Simulation summary

| Formula | Case | Method | Remark | Result |
|---|---|---|---|---|
| clean CaO(100) surface | ligand transfer O* + CCl4 → O-CCl3* + Cl*, which hands Cl to a top Ca atom (originally bonded to 5 O), 1.37 nm² slab cell | ωB97M-V//r²SCAN+rVV10 | not checked against measurements | reaction energy (from the separated reactants to the product) -2.76 eV |
| reaction Ru(EtCp)* → Ru(cyclo[C(CH2CH2)CHCHCHCH])* + H* on Al/Ru-terminated RuAl(110) | - | r²SCAN+rVV10//rev-vdW-DF2 | this method puts whole depositions too far uphill; the slab's lower magnetic state isn't used | reaction energy (each species adsorbed separately) -0.17 eV |
| hydrogen-passivated Ge(100)-2×1 surface with one hydrogen atom on each dimer atom | etch step (*Ge)GeH3 + *Ge-H → *Ge + *Ge + GeH4(g) (GeH4 leaving, with a neighbour's H; once the site has reacted with 2 H2), A_cell = 1.28 nm² | RPBE//r²SCAN+rVV10 | r2SCAN+rVV10 missed its lab check on desorption; may include the relief of strain in an etched pit | reaction energy (to the separated products) 0.23 eV; desorption energy of the gaseous product -0.18 eV |
| glassy InGaZnO4 | reaction Ga-O + HBr → Ga-Br + H-O of one molecule with one Ga-O bond, single typical site, bond length 1.84 Å, target Ga coordination: 4 O, leaving O coordination: 2 Ga and 1 Zn, angles to the bond at O: 115°, 122° | rev-vdW-DF2 on r²SCAN+rVV10 geometries | the same calculation in r2SCAN+rVV10 missed its lab check on reaction energies; a learned potential made the glass; other bonds change too; the search is unsure in glasses with a metal; the molecule splits at another bond first; the attacked bond doesn't fully break | reaction energy (from the free gas and the empty glass, negative if favourable) 1.85 eV |
| reaction Ru(chd)(CO)3* → Ru(cyclo[CH2CHCHCHCHCH])(CO)3* + H* on Ru(10-11) | chd: 1,3-cyclohexadiene | rev-vdW-DF2 | this method puts whole depositions too far uphill; an adsorbate's ring lies on the surface, and has nearly left its metal | reaction energy (each species adsorbed separately) -0.83 eV |
| reaction Cu(P(CH3)3)(Cp)* + O* → Cu(cyclo[CCHCHCHCH])(P(CH3)3)* + OH* on Cu(111) | - | optB88-vdW//rev-vdW-DF2 | this method puts whole depositions too far uphill; an adsorbate's ring lies on the surface, and has nearly left its metal | reaction energy (each species adsorbed separately) -0.41 eV |
| CH3C(CH2)NH* → CH2C(CH2)NH* + H* on Hf/N-terminated HfN(100) | - | r²SCAN+rVV10//rev-vdW-DF2 | not checked against measurements | reaction energy (each species adsorbed separately) -0.43 eV |
| the reaction SiHCH3* → SiCH3* + H* on Sc/Si-terminated ScSi(010) (axes c < a < b) | - | rev-vdW-DF2 | not checked against measurements | reaction energy (each species adsorbed separately) -0.17 eV |
| amorphous HfAl2O5 | reaction Al-O + HCl → Al-Cl + H-O of one molecule with one Al-O bond, at one 1.8 Å bond picked for a low transition state and for a low product, with the attacked Al bonded to 4 O, and the leaving O to 3 Al at angles of 120° and 131° to the bond | r²SCAN on r²SCAN+rVV10 geometries | the same calculation in r2SCAN+rVV10 missed its lab check on reaction energies; a learned potential made the glass; other bonds change too; the search is unsure in glasses with a metal; the molecule falls apart with no barrier; includes a lasting rearrangement of the glass | reaction energy (from the free gas and the empty glass, negative if favourable) -0.05 eV |
| a-SiO2 (1.4 free OH nm⁻²) | etch step (*O)2SiF2 + HF(g) → (*O)SiF3 + *OH (HF breaking the Si-O back bond, with a neighbouring group of the surface as the proton's relay; once the site has reacted with 1 HF), at the Si atom initially bonded to two F (1.58, 1.58 Å) and two O (1.59, 1.61 Å), 1.61 Å bond cleaved, 1.45 nm² surface cell | HSE06-D3(BJ)//r²SCAN+rVV10 with a ωB97M-V cluster correction | not checked against measurements; one patch of a glass that a learned potential made; one site of one small amorphous model; other bonds change too; the surface is metastable, as it has a lower form | reaction energy (from the separated reactants to the product) -0.84 eV |
| the reaction Si2H6* → SiH3SiH2* + H* on Ni/Si-terminated NiSi(111) precovered with 1.7 CH2CHCH2 per nm² | 1.16 nm² cell | r²SCAN+rVV10//rev-vdW-DF2 | not checked against measurements; an adsorbed state may be short-lived; it may split as it lands | reaction energy (each species adsorbed separately) -1.50 eV |
| dissociation of adsorbed OCHC(C)CHO into adsorbed CHC(C)CHO and O on Ir(100) | - | optB88-vdW//rev-vdW-DF2 | not checked against measurements | reaction energy (each species adsorbed separately) 0.68 eV |
| otherwise uncovered (110) surface of InP | reaction H* + H* → H2(g) (recombinative desorption) at two bonded surface atoms (In-H and P-H), in-plane supercell area 1.47 nm² | RPBE//r²SCAN+rVV10 | not checked against measurements | reaction energy (to the separated products) 0.00 eV; reaction energy (to the adsorbed products, before desorption) 0.04 eV; desorption energy of the gaseous product -0.05 eV |
| loss of one O atom from adsorbed HCOOH to the Mo(110) surface, leaving CHOH* and O*, at a CO precoverage of 7.1 per nm² | slab cell with a surface area of 1.12 nm² | rev-vdW-DF2 | not checked against measurements | reaction energy (each species adsorbed separately) -1.01 eV |
| dimer-reconstructed Si(100)-(2×1) surface with each dimer atom capped by one H | etch step F(g) → F (on its neighbour Si), with the surface's Si-Si parted (the first reaction of F• near the Si-Si back bond of (*Si)2(*SiH)SiF), 1.18 nm² slab cell | r²SCAN+rVV10 | not checked against measurements; its electronic state is in doubt | reaction energy (from the separated reactants to the product) -3.41 eV |
| reaction Al(CH3CH(CH2)CH3)2(CH3)* → Al(CH3CH(CH2)CH3)(CH3)* + CH3CH(CH2)CH3* on Al-terminated D023-ZrAl3(110) | - | rev-vdW-DF2 | this method puts whole depositions too far uphill | reaction energy (each species adsorbed separately) -0.13 eV |
| silicon-rich hydrogenated amorphous silicon nitride (SiN:H) with 13% H (modelled as Si52N56H16) | reaction Si-Si + HCl → Si-Cl + H-Si of one molecule with one Si-Si bond, at one 2.41 Å bond picked as typical, with the attacked Si bonded to 1 H, 2 N and 1 Si, and the leaving Si to 3 N and 1 Si at angles of 107°, 110° and 111° to the bond | r²SCAN+rVV10 | this method missed its lab check on reaction energies; the glass is a bond-switching model | reaction energy (from the free gas and the empty glass, negative if favourable) 0.25 eV |
| splitting of adsorbed cod into adsorbed cyclo[CH2CH2CHCHCH2CHCHCH] and adsorbed H on Pt(111) | cod: 1,5-cyclooctadiene | r²SCAN+rVV10//rev-vdW-DF2 | not checked against measurements | reaction energy (each species adsorbed separately) -0.48 eV |
| β-Si3N4(0001) with a NH2 coverage of 6.0 nm⁻² and a NH coverage of 6.0 nm⁻² | etch step (*N)SiF3 + HCl(g) + H2O(g) → *NH + H2O(g) + SiClF3(g) (HCl breaking the last Si-N back bond, with H2O as the proton's relay; once the site has reacted with 2 HF; the site also has a dative bond), 1.50 nm² slab cell | HSE06-D3(BJ)//r²SCAN+rVV10 | not checked against measurements; other bonds change too; the by-product is still bonded; the reference surface relaxed to a lower form | reaction energy (from the separated reactants to the adsorbed products, before desorption) -1.29 eV; desorption energy of both gaseous products 1.31 eV |
| reaction SiH3CH3* → CH3* + SiH3* on Si-terminated PtSi(011) (axes b < a < c) precovered with 3.8 CH2CHCH2 per nm² | slab cell with a surface area of 1.58 nm² | r²SCAN+rVV10//rev-vdW-DF2 | not checked against measurements | reaction energy (each species adsorbed separately) -0.51 eV |
| splitting of chemisorbed Al(CH3)F into adsorbed Al(CH3) and a fluorine adatom on Al-terminated NiAl(100) | - | rev-vdW-DF2 | this method puts whole depositions too far uphill | reaction energy (each species adsorbed separately) -0.38 eV |
| reaction cyclo[CH2CH2CH2CHCH2CH2CHCH]* → cod* + H* on Al/Cu-terminated η2-CuAl(001) (axes b < c < a) | cod: 1,5-cyclooctadiene | rev-vdW-DF2 | not checked against measurements | reaction energy (each species adsorbed separately) 0.46 eV |
| surface reaction SiHCl3_ad → SiCl3_ad + H_ad on Si-terminated WSi2(112) (tetragonal phase) in the presence of 12.9 coadsorbed O per nm² | slab cell with a surface area of 1.24 nm² | rev-vdW-DF2 | not checked against measurements; the surface itself rearranges; may include a further rebuilding of the surface | reaction energy (each species adsorbed separately) -0.34 eV |
| glassy Al2SiO5 | reaction Al-O + HBr → Al-Br + H-O of one molecule with one Al-O bond, one typical bond, r = 1.75 Å, θ(Al–O–Al) = 93°/146° to it, nearest neighbors of attacked Al: 4 O, of leaving O: 3 Al | r²SCAN on r²SCAN+rVV10 geometries | the same calculation in r2SCAN+rVV10 missed its lab check on reaction energies; a learned potential made the glass; other bonds change too; the search is unsure in glasses with a metal; the molecule splits at another bond first | reaction energy (from the free gas and the empty glass, negative if favourable) 1.49 eV |